* Ba2SrCu6Al3 [C2/m]: MACE-MPA-0 (machine-learned potential) volume 23 Å³ per atom
* SrThCl6 [R-3]: MS0 formation energy -2.4 eV per atom